{"compound": "Ti migration along the fcc Al Σ11 (113)[1-10] symmetric tilt GB", "method": "DFT (r2SCAN)", "remark": "this method missed its lab check", "segregation energy relative to the most stable site in bulk Al (negative = favourable) [eV]": -0.09}